First-principles data

With r2SCAN meta-GGA, we obtain for Sr2CaAsPO8 (R3m, no. 160) (remark: doubtful: the cell and its end members may not have kept one structure) a Sr2CaP2O8–Sr2CaAs2O8 mixing energy (R-3m endmembers as reference) of 9.556 meV per atom.